At the r2SCAN+rVV10 level, the reaction Hf(NEtMe)4 → C12H31HfN4* + H* (by C-H scission; Hf(NEtMe)4 = tetrakis(ethylmethylamido)hafnium) at a full inhibitor layer of butylphosphonic acid (bound by BuPO3H2 → PC4H10O3* + ½ H2; 5.7 per nm²), less one molecule per cell, on clean (0001) facet of Ru (supercell area of 1.57 nm²) (remark: not checked against measurements; from a constrained structure, not a true saddle; the reference layer relaxed to a lower form) shows a ΔE‡ relative to the separated reactants of 2.68 eV, a ΔE‡ (from the adsorbed state) of 3.37 eV and a ΔE_TS, inhibited minus uninhibited surface, each at its best site of 6.14 eV. At the ωB97M-V//r2SCAN+rVV10 level, the reaction [C2H3O2]* + MoO2Br2 → Br* + [C2H3O2]MoO2Br at a full inhibitor layer of acetic acid (bound by AcOH + OH* → C2H3O2* + H2O; 3.4 per nm²) on amorphous SiO2 with 4.1×10¹⁴ OH/cm² (supercell area of 1.45 nm²) (remark: not checked against measurements; a higher saddle may lie on the way; an unconfirmed saddle; one patch of a glass that a learned potential made; the slab has a lower form) shows a ΔE‡ relative to the separated reactants of 0.84 eV and a ΔE‡ (from the adsorbed state) of 1.80 eV.